HfV2N (space group P4/nmm) was studied in AM05, where its DOS within ~0.2 eV of E_F equals 0.808 states/eV per atom.
When WS2 (P63/mmc) is measured, the Young's modulus is 302.4 GPa (monolayer). WS2 (space group R-3m) was studied in r2SCAN+D3(BJ), where its DOS within ~0.2 eV of E_F equals 0.380 states/eV per atom, its average electron speed at the Fermi level equals 4.678 10⁵ m/s, its G_VRH equals 41.87 GPa, its Hill-averaged Young's modulus equals 98.55 GPa, its C11 equals 188.3 GPa and its C12 equals 0.02 GPa.